Calculated properties

* Si(100)-2×1 with the dangling bond of every dimer atom saturated by one F, etch step (*Si)SiF3 + HCl(g) → *SiH + SiClF3(g) (HCl breaking the last Si-Si back bond; once the site has reacted with 2 F2), 1.18 nm² cell: transition-state theory on HSE06-D3(BJ)//r²SCAN+rVV10 with a CCSD(T) cluster correction (remark: r2SCAN+rVV10 missed its lab check on barriers) log₁₀ of the barrier-crossing rate (s⁻¹ per free site) from the gas phase at 25 °C and 1 Torr -29.3, log₁₀ of the barrier-crossing rate (s⁻¹ per free site) from the gas phase at 250 °C and 1 Torr -15.5, log₁₀ of the barrier-crossing rate (s⁻¹ per free site) from the gas phase at 600 °C and 1 Torr -8.1, log10 of the rate constant in s⁻¹ for reaction from the adsorbed state at 25 °C -22.1
* amorphous SiO2 with 1.4 free OH per nm², etch step (*O)3Si(OH) + HCl(g) → (*O)3SiCl + H2O(g) (HCl replacing OH), at the Si that starts bonded to O at 1.62, O at 1.63, O at 1.65 and O at 1.66 Å, whose 1.62 Å bond breaks, 1.45 nm² cell: HSE06-D3(BJ)//r²SCAN+rVV10 (remark: not checked against measurements; one patch of a glass that a learned potential made; one site of one small amorphous model; the surface is metastable, as it has a lower form) pre-reaction adsorption energy (negative = favorable) -0.39 eV, E(separated products) − E(separated reactants) 0.07 eV, reaction energy from separated reactants to adsorbed products 0.03 eV, energy required to desorb the volatile reaction product 0.04 eV
* Ti (P63/mmc), randomly placed interstitial B atoms, 6.2 per 100 lattice sites, atoms at rest, averaged over directions: r²SCAN + Kubo-Greenwood on PBEsol geometries (remark: not checked against measurements) residual resistivity ρ0 155 uOhm cm, residual electrical resistivity normalized by defect concentration 25 μΩ cm per % of sites
* amorphous mixed oxide of indium, gallium and zinc in the atomic proportions 1:3:6, Ga atom (neighbours O at 1.80, 1.84 and 1.93 Å; H at 1.60 Å; nearest metal Zn at 2.95 Å; 1.6 Å from the defect) at interstitial H (charge -1; as H on metal; nearest metals Ga at 1.6 Å, Zn at 1.9 Å, Zn at 2.6 Å, Ga at 2.7 Å and Ga at 3.1 Å): LAK ΔSCF on r²SCAN geometries (remark: not checked against measurements; a learned potential made the glass; usually not the lowest form at this charge; without the cell's charged background, about 0.2 eV higher per unit of positive charge) Ga 2p core-level binding energy shift relative to the Ga average in the defect-free film -0.26 eV
* polar orthorhombic (Pca21) Hf0.5Zr0.5O2 with Ce on 6.25% of the cation sites, (001) film at +2% biaxial strain, one quasi-random Hf15Zr15Ce2O64 cell: r²SCAN+rVV10 mean Bader charge on Ce atoms 2.42 e, mean Bader charge on Hf atoms 2.73 e, mean Bader charge on Zr atoms 2.69 e, mean Bader charge on O atoms -1.35 e
* Mo (molybdenum) (Im-3m, no. 229), Pd_Mo at the (112) CTB: RPBE on r²SCAN geometries (remark: not checked against measurements) E_seg at the site nearest the fault plane, negative for binding -0.423 eV, segregation energy at the lowest-energy site near the fault (negative = bound) -0.502 eV
* water-solvated [CuF(OH)(H2O)3] complex, square pyramidal, doublet: B3LYP-D4/C-PCM with no outer waters O-H bond distance (most positive H) 0.971 Å, vibrational ZPE 226.6 kJ/mol, Cu coordination number 5
* Sb_Ni defect 4.0 Å beneath the Ni/Si-terminated (111) surface of NiSi, axes b < a < c: rev-vdW-DF2 (remark: metastable, as a structure with a displaced host atom lies over 1 eV lower) Δz of Sb from the topmost clean-surface atoms (positive outward) -3.85 Å, distance of Sb from the ideal lattice position 0.15 Å, Sb–Si nearest-neighbour distance 2.58 Å, Sb–Ni nearest-neighbour distance 2.65 Å, Bader charge on Sb 0.06 e, max. host atom displacement 0.45 Å
* adsorbed CH3 on Si-terminated Mo5Si3(110): RPBE//rev-vdW-DF2 (remark: the same calculation in rev-vdW-DF2 missed its lab check on binding energies) adsorption Gibbs free energy ΔG_ads(T, p) at T = 200 °C and p = 10 Pa, harmonic approximation -0.51 eV, adsorption Gibbs free energy ΔG_ads(T, p) at T = 300 °C and p = 10 Pa, harmonic approximation -0.26 eV, adsorption Gibbs free energy ΔG_ads(T, p) at T = 400 °C and p = 10 Pa, harmonic approximation -0.02 eV
* substitutional copper (Cu_Ga) with additional hydrogen near the a-Al2O3/a-InGaZnO4 heterointerface, 1.9 Å into the amorphous InGaZnO4 from interface 1: hybrid DFT (HSE06) (remark: one site in one model) M_tot (spin) for charge state -1 0.00 μ_B
* solid Sn(C5H8NS2)(Me)2Cl (C5H8NS2 has SMILES S=C([S-])N1CCCC1), molecular crystal, space group P-1, 2 formula units per primitive cell: rev-vdW-DF2 (remark: this method missed its lab check on differences between like compounds) ΔE_ZPE (gas minus crystal) -3.8 kJ/mol
* amorphous ternary oxide containing indium and zinc in a mole ratio of 1 to 3, Zn atom (neighbours O at 2.06, 2.06, 2.07, 2.11 and 2.12 Å; H at 2.13 Å; nearest metal Zn at 2.77 Å; 2.13 Å from the defect) at interstitial H (charge 0; as H on metal; nearest metals Zn at 1.7 Å, Zn at 2.1 Å, Zn at 2.8 Å, Zn at 3.0 Å and Zn at 3.1 Å): HSE06 on r²SCAN geometries (remark: a learned potential made the glass; the structure isn't a minimum in HSE06; this form is never the stable one in HSE06) local s spin magnetization inside the PAW sphere -0.005 electrons, p-orbital spin population in the atom's PAW sphere -0.002 electrons, local d spin magnetization in the PAW sphere 0.012 electrons
* clean TiN(100), reaction Mo(C6H6)2 → C12H11Mo* + H* (by C-H scission, with the H going to the surface's N), 1.16 nm² cell: r²SCAN+rVV10 (remark: this method missed its lab check on barriers) activation barrier relative to the adsorbed state 1.16 eV
* an isolated pair of neutral Sr and Rh atoms, lowest electronic state found, relative to the separate atoms: scalar-relativistic LDA (remark: not checked against measurements) V(r = 1.3 Å) 39.64 eV, V(r = 1.4 Å) 22.53 eV, V(r = 1.5 Å) 11.73 eV, V(r = 1.6 Å) 4.992 eV, V(r = 1.8 Å) -1.500 eV, V(r = 2 Å) -3.442 eV
* amorphous In-Ga-Zn oxide (In:Ga:Zn = 2:3:1), In atom (bonded to 6 O; 3.66 Å from the defect) at an O vacancy holding one H (charge +1; as H on metal; the missing O was bonded to 1 In and 2 Ga; nearest metals Ga at 1.7 Å, In at 2.0 Å, Ga at 2.8 Å, Ga at 2.9 Å and Ga at 3.3 Å): HSE06 on r²SCAN geometries (remark: such values missed their lab check, which had only other elements; a learned potential made the glass) C_Q(¹¹⁵In) 365 MHz
* non-crystalline HfO2 with 6.7 surface OH groups per square nanometer, (cyclopentadienyl)tris(dimethylamido)hafnium adsorbed on a full inhibitor layer of CF3COOH (bound by CF3COOH + OH* → C2O2F3* + H2O; 4.2 per nm²), 1.19 nm² cell: ωB97M-V//r²SCAN+rVV10 (remark: not checked against measurements; one patch of a glass that a learned potential made) molecular E_ads, negative for exothermic adsorption -0.79 eV
* P21/c ZrO2 with 3.12% of the cations replaced by Ca and 6.25% by Ta, stress-free, one quasi-random Zr29Ta2CaO64 cell: HSE06 on r²SCAN+rVV10 geometries (remark: not checked against measurements) total energy relative to the ferroelectric orthorhombic phase (Pca21) -58.9 meV per formula unit
* atomic O adsorbed on fluorinated rutile GeO2(110), with 5.6 terminal F and 5.6 bridging F per nm², coverage 0.93 per nm²: ωB97M-V//r²SCAN+rVV10 (remark: not checked against measurements; depends on the slab's thickness) adsorption energy (negative if bound) -0.39 eV, adsorption energy referenced to half a gas-phase O2 molecule 2.29 eV
* interstitial O in amorphous InGaZnO4 of low density (5.53 g/cm³), at a site where it rests at charge 0 as a peroxide ion, with O bonded to Zn at 1.98 Å, In at 2.17 Å, and O bonded to Ga at 1.99 Å, Zn at 2.05 Å, In at 2.57 Å: hybrid DFT (HSE06) (remark: a learned potential made the glass; not checked against measurements, and a related check on crystals missed; the RPA puts such levels lower in energy; one site in one model) trap depth Ec − Et (0/2-) 0.88 eV
* the reaction RuH(PF3)4* → RuH(PF3)3* + PF3* on Al-terminated RuAl(100): harmonic transition-state theory on r²SCAN+rVV10//rev-vdW-DF2 (remark: the same calculation in rev-vdW-DF2 missed its lab check on barriers) log10 k_fwd (s⁻¹) at 200 °C 0.6, log10 k_fwd (s⁻¹) at 300 °C 2.7, log10 k_fwd (s⁻¹) at 400 °C 4.3
* gas-phase silylation ScCp2Cl + SiH4 → Sc(SiH3)Cp2 + HCl: transition-state theory with Eckart tunneling on ωB97M-V//ωB97X-D3(BJ) (remark: not checked against measurements) log10 of the high-pressure-limit rate constant (cm³ molecule⁻¹ s⁻¹) at 100 °C -36.9, log10 of the high-pressure-limit rate constant (cm³ molecule⁻¹ s⁻¹) at 200 °C -31.5, log10 of the high-pressure-limit rate constant (cm³ molecule⁻¹ s⁻¹) at 300 °C -28.1, log10 of the high-pressure-limit rate constant (cm³ molecule⁻¹ s⁻¹) at 400 °C -25.8
* amorphous mixed oxide of indium, gallium and zinc in the atomic proportions 4:1:1, O atom (of a hydroxyl; neighbours Zn at 1.99 Å (which has 5 O), Ga at 2.07 Å (5 O), In at 2.24 Å (6 O); H at 1.025 Å; 1.03 Å from the defect) at interstitial H (charge +1; as a hydroxyl; nearest metals Zn at 2.3 Å, In at 2.6 Å, Ga at 2.7 Å, In at 2.7 Å and In at 2.9 Å): LAK with a full core hole on r²SCAN geometries (remark: such values missed their lab check; a learned potential made the glass; includes a lasting rearrangement of the glass) O K-edge XAS onset shift vs. the same atom in the defect-free structure 1.22 eV, O K-edge absorption centroid shift relative to the same atom without the defect 0.78 eV
* RuTaTe4 (Pmn2_1, no. 31), r2SCAN structure, axes a < b < c: DFT (r2SCAN) (remark: without dispersion, so weakly bound layers or chains may lie too far apart) ballistic conductance per unit area across the (001) plane 0.0614 ×10¹⁵ S/m², ballistic conductance per unit area across the (100) plane 0.254 ×10¹⁵ S/m², ballistic conductance per unit area across the (010) plane 0.0892 ×10¹⁵ S/m², ballistic conductance per unit area across the (110) plane 0.245 ×10¹⁵ S/m², ballistic conductance per unit area across the (101) plane 0.246 ×10¹⁵ S/m², ballistic conductance per unit area across the (011) plane 0.0835 ×10¹⁵ S/m²
* 1T-hafnium disulfide, Ru replacing Hf (Ru_Hf): DD-RSH-CAM emission linewidth at room temperature for electron capture by the 0 charge state 0.33 eV
* zinc-blende boron phosphide (F-43m, no. 216), As replacing B (As_B), charge +2, no free-carrier scattering, 1e20 defects/cm³: r²SCAN + T-matrix and Boltzmann transport (remark: this method missed its lab check on dopants that give free carriers) average rate of phonon scattering by defects at 1.5 THz from bond-stiffness changes alone 0.011 ns⁻¹, average rate of phonon scattering by defects at 2 THz from bond-stiffness changes alone 0.035 ns⁻¹, average rate of phonon scattering by defects at 3 THz from bond-stiffness changes alone 0.20 ns⁻¹, average rate of phonon scattering by defects at 4 THz from bond-stiffness changes alone 0.79 ns⁻¹, average rate of phonon scattering by defects at 6 THz from bond-stiffness changes alone 8.9 ns⁻¹, average rate of phonon scattering by defects at 8 THz from bond-stiffness changes alone 58 ns⁻¹
* cubic yttrium oxide (Ia-3, no. 206), O–O defect pair (O_i–O_i), in its lowest form at each charge: hybrid DFT (HSE06) (remark: the supercell may bias an open shell's anisotropy; not checked against measurements) formation energy change ΔE_form at the VBM for defect charge +1 and a -1.5% hydrostatic change in cell volume 246 meV, formation energy change ΔE_form at the VBM for defect charge +1 and a +1.5% hydrostatic change in cell volume -241 meV, strain-induced change in formation energy of the defect in charge state +1 with the Fermi level at the valence band maximum, most favourable orientation, (001) biaxial strain of -2% 286 meV, strain-induced change in formation energy of the defect in charge state +1 with the Fermi level at the valence band maximum, most favourable orientation, (001) biaxial strain of +2% -364 meV, formation energy at -1% strain under [110] uniaxial stress relative to the unstrained crystal, charge state +1, energetically most favourable orientation, Fermi level at the valence band maximum 15 meV, formation energy at +1% strain under [110] uniaxial stress relative to the unstrained crystal, charge state +1, energetically most favourable orientation, Fermi level at the valence band maximum -137 meV
* gas-phase dissociation Nb(NtBu)Br3 → NbBr3 + NtBu: PBE0-D3(BJ)//ωB97X-D3(BJ) (remark: not checked against measurements; the double hybrid and the other functionals disagree) bond dissociation energy at 0 K 5.51 eV
* amorphous BN with sp² bonding, one Kr atom, at one cell's bottleneck, in a ring of 7 B and 7 N atoms, centred 0.92 Å from the nearest atom of the undisturbed glass, closest contact Kr to B 1.93 Å: PBE0-D3(BJ) on r²SCAN+rVV10 geometries (remark: not checked against measurements; the glass is a bond-switching model; bonds of the glass change) gas permeation barrier, taken as the maximum insertion energy along the easiest path through the glass with respect to the free gas 6.27 eV, migration energy Em (deepest site to the peak of the lowest-barrier path across the glass) 6.48 eV
* gas-phase reaction SiEt(NMe2)3 → SiH(NMe2)3 + C2H4: ωB97M(2)//PBE0-D3(BJ) (remark: not checked against measurements) HTS − H_reactants at 298 K, single step 364.2 kJ/mol
* gas-phase reaction Al(Me-amd)Cl2 → Al(CH3)Cl2 + CH3NCNCH3, Me-amd: N,N'-dimethylacetamidinate: ωB97M-V//PBE0-D3(BJ) (remark: not checked against measurements) molar enthalpy of reaction at 298 K 282.1 kJ/mol
* gaseous W(CO)(PH3), name: carbonyl(phosphine)tungsten: r²SCAN-D4//ωB97X-D3(BJ) (remark: the singlet is spin-contaminated, so the true gap is probably about twice this) electronic energy difference (singlet minus triplet) 0.20 eV
* amorphous Ta2O5 with 4.7 OH per nm², reaction MoOF4 → MoOF3* + F*, 1.27 nm² cell: r²SCAN+rVV10 (remark: not checked against measurements; one patch of a glass that a learned potential made; the slab has a lower form) final-state energy with products adsorbed, relative to reactants at infinite separation -1.33 eV